First-principles data

Within r²SCAN+rVV10, Ti4NiZn (space group P4/mmm) is found to have a density of states within about 0.2 eV of the Fermi energy of 0.725 states/eV per atom.

Within BEEF-vdW, the (110) surface of Ir4CoAl5 (space group P4/mmm) (6.3 Å film) (remark: doubtful) is found to have a maximum spin magnetic moment on a single atom of 0.238 μ_B.

Within DFT-PBEsol, Ni substituting for Co in Fe5CoSi2 (space group P-4m2) (1 in 4) is found to have a density of states within about 0.4 eV of the Fermi energy of 0.688 states/eV per atom, a spin polarization around the Fermi energy of 13.33 %, a total spin magnetic moment of the cell of 37.06 μ_B and a maximum spin magnetic moment on a single atom of 2.582 μ_B.

Within PET-OMat-S (machine-learned potential), CoPtNi2Al2 (space group P4mm) (remark: without LO-TO splitting) is found to have a top zone-centre optical mode of 325 cm^-1.

Within SCAN+rVV10, the neutral V(Ga) defect (site 3 of 8) in ordered GaP0.125As0.75Sb0.125 (space group Pm) (calculated in a cell of 32 atoms) is found to have a theoretical largest gap near EF of 0.273 eV and a theoretical electronic gap between occupied and empty levels of 0.000 eV.

The Si(Ga) defect (site 2 of 2) in ordered In0.5Ga0.5P (space group P1) (1 in every 8 substituted) was studied in SevenNet-l3i5+D3(BJ) (machine-learned potential), where its substitution energy equals 0.31 eV.

Within DFT-HSE06, a (100)-oriented surface of TaMoO4 (space group Cmmm) (thickness t = 3.5 Å) (remark: doubtful) is found to have an electron work function of 5.88 eV.

Within DFT-r2SCAN, a (100)-oriented surface of CaPt2AlGe (space group P4/nmm) (thickness t = 6.1 Å) is found to have an average nearest-neighbour interatomic distance of 2.580 Å, a film thickness (nucleus to nucleus) of 4.764 Å and a minimum nearest-neighbour distance of 2.407 Å.

Within DFT-r2SCAN, a (110)-oriented surface of chalcopyrite In0.5Ga0.5Sb (thickness t = 8.9 Å) is found to have a specific surface energy of 0.49 J m⁻².

A (100)-oriented surface of Pd5Au2Sb (space group I4/mmm) (thickness t = 10.2 Å) was studied in DFT-r2SCAN, where its density of states within about 0.2 eV of the Fermi energy equals 0.497 states/eV per atom.

Within WC, a (001)-oriented surface of HfGe (space group Fm-3m) (thickness t = 10.7 Å) (remark: doubtful: it includes the strain energy of another functional's geometry) is found to have a specific surface energy of 1.06 J m⁻².

Sc substituting for Zr in CaZrMn4Si4 (space group P4/mmm) (1 in 4) was studied in DFT-HSE06 (remark: doubtful: it includes the strain energy of another functional's geometry), where its substitution energy equals 0.08 eV.

Within DFT-r2SCAN, a (10-10)-oriented surface of Ti2NiAl3 (space group P63/mmc) (thickness t = 8.8 Å) (remark: doubtful) is found to have an electron work function of 4.07 eV.

Within DFT-r2SCAN, Nb substituting for Ti (next to 8 Ru) in Ti4MoRu3 (space group P4/mmm) (1 in 16) is found to have a unit cell dimension a of 3.083 Å, a unit-cell edge length c of 12.48 Å, an average distance from the impurity site to the 8 nearest atoms of 2.673 Å and a relative change in mean atomic volume of 0.624 %.

Within mBJ, the Re(Si) defect (site 1 of 5) in SiC (silicon carbide) (space group P3m1) (1 in every 20 substituted) is found to have a total spin magnetic moment of the cell of 1.001 μ_B and a maximum spin magnetic moment on a single atom of 0.830 μ_B.

The neutral Sn(Ge) defect (next to 4 Si) in SnSi5Ge6 (space group P2) (24-atom host supercell, chemical potentials taken from the elemental phases) was studied in DFT-r2SCAN, where its defect formation enthalpy ΔHf equals 0.48 eV.

Within DFT (LDA), the Te(S) defect (site 5 of 5) in HgZn5S5Se (space group P3m1) (1 in every 20 substituted) (remark: doubtful: it includes the strain energy of another functional's geometry) is found to have a substitution energy of 1.33 eV.

The Zn(Ga) defect in HfCuGaAl (space group Pmmm) (1 in every 8 substituted) was studied in DFT-HSE06, where its substitution energy equals 0.64 eV.

Within MACE-MPA-0 (machine-learned potential), the (10-10) surface of Zr3Mn3Ge2Si (space group P-62m) (5.7 Å film) is found to have a specific surface energy of 1.95 J m⁻².

Within rVV10, La2GeI2 (space group P-3m1) is found to have a theoretical minimum vertical band gap of 0.341 eV.

Within DFT-r2SCAN, ordered CsMg0.5Cd0.5Sb0.75As0.25 (space group Fmm2) is found to have a mean interatomic distance between antimony and its 4 nearest neighbouring atoms of 2.958 Å.

A (10-10)-oriented surface of MnPtF6 (space group R-3) (thickness t = 7.6 Å) was studied in DFT-r2SCAN (remark: not the ground state), where its maximum spin magnetic moment on a single atom equals 4.142 μ_B.

A (010)-oriented surface of Rb2AgTaS4 (space group Fddd) (thickness t = 13.5 Å) was studied in DFT-PBEsol, where its theoretical band gap Eg equals 1.97 eV.

Co2IrNi3GeSi5 (space group Pmm2) was studied in revTPSS (remark: doubtful: it includes the strain energy of another functional's geometry), where its E_mix (ref. Co3Ni3GeSi5 and Ir3Ni3GeSi5, both Pmm2) equals 28.52 meV/atom.

The (100) surface of AgCu6 (space group Immm) (6.6 Å film) was studied in PET-OMat-S (machine-learned potential), where its specific surface energy equals 1.49 J m⁻².

A (001)-oriented surface of Pd4Cu3Sn2 (space group C2/m) (thickness t = 15.9 Å) was studied in r²SCAN+SOC (remark: doubtful: it includes the strain energy of another functional's geometry), where its specific surface energy equals 1.55 J m⁻².

MgScTi4Co6 (space group I4/mmm) was studied in OFR2, where its density of states within about 0.4 eV of the Fermi energy equals 0.479 states/eV per atom, its spin polarization around the Fermi energy equals 59.47 % and its maximum spin magnetic moment on a single atom equals 0.972 μ_B.

Within DFT-HSE06, the Si(In) defect (next to 2 Ga and 10 In) in In6Ga (space group C2/m) (1 in every 24 substituted) (remark: doubtful) is found to have a density of states within about 0.4 eV of the Fermi energy of 0.381 states/eV per atom.

Within DFT (LDA), the Ge(Al) defect in ordered In0.25Ga0.25Al0.5P (space group I-42m) (1 in every 16 substituted) (remark: doubtful: it includes the strain energy of another functional's geometry) is found to have a substitution energy of 2.11 eV.

ordered Bi2S2.5Se0.5 (space group C2/m) was studied in DFT-r2SCAN, where its V/N equals 29.3 A^3/atom.

Within DFT-HSE06, a (110) film of Y2NiIn (thickness ≈ 7 Å, indices referred to the ordered cell, Al substituted for the outermost In) is found to have an electron work function of 3.30 eV.

Within DFT-PBEsol, the Cu(Fe) defect (8-fold site) in Fe3Al2Si (space group P-3m1) (1 in every 27 substituted) (remark: doubtful) is found to have a total spin magnetic moment of the cell of 6.306 μ_B and a maximum spin magnetic moment on a single atom of 0.344 μ_B.